Calculated properties

When AlSiCN [P3m1, No. 156] is calculated with G0W0@r2SCAN, the calculated G0W0+SOC direct band gap is 5.83 eV and the calculated energy of the minimum direct gap above E_g in G₀W₀ with SO coupling is 0.91 eV.